With TASK, we obtain for Tl<sub>3</sub>WO<sub>3</sub>F<sub>3</sub> [R3, #146] (at 8 GPa) a theoretical E<sub>g</sub> (direct) of 3.971 eV. With PET-OMat-S (machine-learned potential), we obtain for Nb<sub>4</sub>Mn<sub>3</sub>Fe intermetallic [Pmmm, #47] ((010) plane strained biaxially by +0.8%) an energy difference ΔE with respect to the unstrained lattice of 1.589 meV/atom and an average in-plane stress (tensile positive) of 2.217 GPa. Calculations on yttrium indium chloride (YInCl<sub>6</sub>) [C2/c, #15] with r2SCAN+D3(BJ) yield an average electron effective mass of 1.02 m₀. Calculations on LaCoGa<sub>5</sub> intermetallic [P4/mmm, #123] with LDA (remark: doubtful: it includes the strain energy of another functional's geometry) yield an enthalpy of formation of -0.45 eV/atom. With r²SCAN, we obtain for AlB<sub>4</sub>NP<sub>4</sub> [R3m, #160] a crystal density of 2.882 g/cm3, a mean nearest-neighbour (NN) spacing of 1.901 Å, an a of 3.197 Å, a c lattice constant of 40.64 Å and a ⟨d<sub>NN</sub>⟩ (Al site, 4-fold coordination) of 2.257 Å. Calculations on CrCo<sub>4</sub>Ga<sub>3</sub> intermetallic [P4/mmm, #123] (at 8 GPa) with LDA yield a DOS within ~0.2 eV of E<sub>F</sub> of 0.738 states/eV per atom, a spin polarization near E<sub>F</sub> of 53.01 %, a largest local spin magnetic moment μ<sub>spin</sub> of 1.362 μ_B, an E<sub>MCA</sub> (positive: easy axis, negative: easy plane) of 0.035 meV/atom, a magnetocrystalline anisotropy constant K (K > 0 for an easy axis) of 0.527 MJ/m³ and a M<sub>orb</sub> for the most magnetic atomic species of 0.005 μ_B. With r²SCAN, we obtain for potassium uranium oxide (K<sub>2</sub>UO<sub>4</sub>) [I4/mmm, #139] a theoretical band gap of 2.23 eV. With HSE06, we obtain for Hf2CAs [P63/mmc] (remark: without LO-TO splitting) an ω<sub>max</sub>(Γ) of 526 cm-1. Calculations on thallium palladium selenide (Tl<sub>2</sub>Pd<sub>3</sub>Se<sub>4</sub>) [Fmmm, #69] with GGA-PBEsol (remark: doubtful) yield a c lattice constant of 11.97 Å. Calculations on CaCrRh<sub>2</sub> intermetallic [P4/mmm, #123] (at 3 GPa) with WC yield a DOS within ~0.2 eV of E<sub>F</sub> of 0.775 states/eV per atom, a mean carrier speed at the Fermi energy of 3.224 10⁵ m/s, a spin polarization near E<sub>F</sub> of 34.50 % and a largest local spin magnetic moment μ<sub>spin</sub> of 1.768 μ_B. Calculations on chromium tantalum niobium carbide (Cr<sub>2</sub>TaNbC<sub>4</sub>) [P2/m, #10] with GGA-PBEsol yield an enthalpy of formation of -0.24 eV/atom. Calculations on Ta<sub>4</sub>SnC<sub>2</sub>As [P-6m2, #187] ((0001) plane strained biaxially by +0.8%) with HSE12s yield an atomic volume of 14.9 Å^3/atom.